First-principles data

Crystal, Case, Functional, Remark, Bader charge on Ni in the ground state [e], "QTAIM charge of Ni in the presence of the core hole, including the hole's charge [e]"
bare NiAl(110), "surface Ni atom (bonded to 6 Al and 3 Ni, and to S of the adsorbate; 0.1 Å below the adsorbate-free surface's top heavy atom) beside intact adsorbed thiophene, coverage 1.08 per nm²", r²SCAN on r²SCAN+rVV10 geometries, -, -1.44, -0.70
"clean (010)-oriented NiSi surface (Pnma convention, b shorter than a and c)", "surface Ni atom (bonded to 4 Si, and to O of the adsorbate; level with the adsorbate-free surface's top heavy atom) beside reacted O3 (split into O (on Si) and 2 × O (on Ni and Si)), adsorbed at a surface density of 0.89 × 10¹⁴ per cm²", r²SCAN on r²SCAN+rVV10 geometries, "the thin slab distorts; the surface is metastable, as it has a lower form; other products may be lower", -0.31, 0.08